We ran DFT (r2SCAN) on PdAu2Zn6 (space group Immm) and found that its volume is 16.2 Å³ per atom. When Ca2Ni15Al2 (space group R-3m) is calculated with DFT (r2SCAN), the plasma frequency is 3.24 eV, the rms Fermi velocity is 2.57 ×10⁵ m/s, the resistivity times mean free path is 15.2 ×10⁻¹⁶ Ω m², the lowest plasma frequency is 3.10 eV, the highest plasma frequency is 3.31 eV and the resistivity times mean free path along best axis is 15.2 ×10⁻¹⁶ Ω m². When La2Mg17Ru4 (space group I-42m) is calculated with DFT (r2SCAN), the quadrupole coupling size (Ru) is 144 MHz and the highest NQR line (Ru) is 43.3 MHz. When Rb3TcF8 (space group P63mc) is calculated with DFT (r2SCAN), the formation energy is -2.75 eV per atom. When NbNiS2 (space group P2_1/c) is calculated with r2SCAN+rVV10, the volume is 17.4 Å³ per atom. When TaSe2 (space group Fmm2) is calculated with r2SCAN+rVV10, the mean Bader charge (Ta) is 1.64 e and the mean Bader charge (Se) is -0.82 e. We ran DFT (r2SCAN) on Mg2Ru2Ge (space group P4/mbm) and found that its magnetisation is 0.084 T and its spin polarisation at Fermi level is -43 %. We ran r2SCAN shifted to the HSE06 gap+SOC on BaBiSe3 (space group P2_12_12_1) and found that its theoretical onset above band gap is 0.34 eV, its onset of direct absorption at 10 per μm is 1.57 eV, its direct absorption at 589 nm is 28 per μm and its efficiency of an ideal solar cell 0.5 μm thick by direct absorption is 20.8 %.